PET-MAD-S 1.6 (machine-learned potential) run on CsAsF4 (space group C2) finished: formation enthalpy = -2.58 eV per atom
AM05 run on calcium thallium oxide (Ca6Tl2O) (space group Fm-3m) (remark: doubtful: it includes the strain energy of another functional's geometry) finished: formation enthalpy = -0.91 eV per atom
SevenNet-l3i5 (machine-learned potential) run on scandium indium telluride (ScIn2Te4) (space group Imma) finished: formation enthalpy = -0.62 eV per atom
PET-OMat-S (machine-learned potential) run on Hg-Ti-Pt compound HgTiPt6 (space group P4/mmm) finished: formation enthalpy = -0.47 eV per atom